First-principles data

formula & space group & system & expt. & functional & remark & result \\
\hline
palladium cadmium selenide (Pd5CdSe) & No. 123 & - & - & DFT-PBEsol & - & density of states within about 0.2 eV of the Fermi energy 0.275 states/eV per atom \\
WFe2 & Fd-3m & - & - & optB86b-vdW & - & E_f -0.04 eV per atom \\
YRh2NiB & P4/mmm & - & - & hybrid DFT (HSE06) & - & density of states within about 0.2 eV of the Fermi energy 0.051 states/eV per atom; G_Hill 86.78 GPa; Hill Young's modulus E_H 225.6 GPa; elastic stiffness coefficient c11 351.7 GPa; elastic stiffness coefficient c12 125.7 GPa; elastic stiffness coefficient c13 106.6 GPa \\
BiNbO4 & I41/amd & - & BiNbO4 (phase not stated): band gap 3.5 eV & hybrid DFT (HSE06) & - & calculated electronic band gap 3.94 eV \\
scandium hafnium selenide (Sc2HfSe4) & No. 65 & - & - & DFT (r2SCAN) & without LO-TO splitting & highest-frequency Γ mode without LO–TO splitting 261 1/cm \\
magnesium titanium oxide (MgTiO3) & No. 155 & constrained to the MgHfO3 lattice & unstrained MgTiO3 (R-3): band gap 3.7 eV (298 K) & hybrid DFT (HSE06) & - & calculated smallest direct gap 3.014 eV \\
cesium silver titanium selenide (Cs2Ag2TiSe4) & No. 21 & - & - & MACE-MPA-0 (machine-learned potential) & - & E_f -0.96 eV per atom \\
Mg6ZnO7 & I4/mmm & - & - & hybrid DFT (HSE06) & - & calculated smallest direct gap 5.572 eV \\
BaAuO2 & C2/m & - & - & hybrid DFT (HSE06) & - & calculated smallest direct gap 3.046 eV \\
TiPdAl intermetallic & No. 194 & +2% biaxial strain in (0001), no Poisson relaxation & - & DFT-PBEsol & - & calculated electronic band gap 0.00 eV \\
Fe6Co3Si2Ge & No. 12 & - & - & DFT-PBEsol & doubtful: it relaxed to a cell whose proportions differ from the given one's by over 8% & E_f -0.26 eV per atom \\
Mg3Pt2ZnSi2 & P3m1 & - & - & DFT (LDA) & - & density of states within about 0.2 eV of the Fermi energy 0.262 states/eV per atom \\